DFT results

According to r²SCAN, Mg5Ga3 (space group Fmmm) has a unscreened plasma energy of free electrons of 7.61 eV, a least unscreened plasma energy over polarisations of 6.92 eV, a lowest plasmon of 12.66 eV, a plasmonic quality −ε1/ε2 at 633 nm of 0.93, a sunlight absorbed by an opaque piece of 18 % and a daylight through a 10 nm film of 13 %.
At the r²SCAN level, LaNi3Pt2 (space group Cmmm) shows a unscreened plasma energy of free electrons of 3.97 eV, a least unscreened plasma energy over polarisations of 3.66 eV, a plasmonic quality −ε1/ε2 at 633 nm of 0.20, a sunlight absorbed by an opaque piece of 38 %, a daylight through a 10 nm film of 20 % and a width of hyperbolic range of 0.00 eV.
At the r²SCAN level, Th3Al2C2 (space group I4/mmm) shows a unscreened plasma energy of free electrons of 2.62 eV, a least unscreened plasma energy over polarisations of 2.12 eV, a lowest plasmon of 14.40 eV, a plasmonic quality −ε1/ε2 at 633 nm of 0.03, a sunlight absorbed by an opaque piece of 45 % and a daylight through a 10 nm film of 22 %.
According to r²SCAN+rVV10, Y8SiTe4S3 (space group R-3m) has a unscreened plasma energy of free electrons of 3.18 eV, a least unscreened plasma energy over polarisations of 2.09 eV, a lowest plasmon of 16.49 eV, a sunlight absorbed by an opaque piece of 55 %, a daylight through a 10 nm film of 47 % and a width of hyperbolic range of 0.67 eV.
According to r²SCAN, Ba6Zn5Ga (space group Cmmm) has a unscreened plasma energy of free electrons of 3.68 eV, a least unscreened plasma energy over polarisations of 3.34 eV, a lowest plasmon of 3.58 eV, a width of clear window above plasmon of 0.00 eV, a plasmonic quality −ε1/ε2 at 633 nm of 0.43 and a sunlight absorbed by an opaque piece of 35 %.
At the r²SCAN level, Sr2MgAg3Ge4 (space group P-4m2) shows a unscreened plasma energy of free electrons of 4.43 eV, a least unscreened plasma energy over polarisations of 3.15 eV, a lowest plasmon of 12.66 eV, a plasmonic quality −ε1/ε2 at 633 nm of 0.79, a sunlight absorbed by an opaque piece of 39 % and a daylight through a 10 nm film of 53 %.
At the r²SCAN level, Ca3PtCu (space group Pmmn) shows a unscreened plasma energy of free electrons of 3.99 eV, a least unscreened plasma energy over polarisations of 3.03 eV, a lowest plasmon of 9.63 eV, a plasmonic quality −ε1/ε2 at 633 nm of 0.87, a sunlight absorbed by an opaque piece of 40 % and a daylight through a 10 nm film of 50 %.
At the r²SCAN level, Ca2YAg3 (space group Cmmm) shows a unscreened plasma energy of free electrons of 4.93 eV, a least unscreened plasma energy over polarisations of 4.00 eV, a lowest plasmon of 7.25 eV, a plasmonic quality −ε1/ε2 at 633 nm of 0.38, a sunlight absorbed by an opaque piece of 32 % and a daylight through a 10 nm film of 50 %.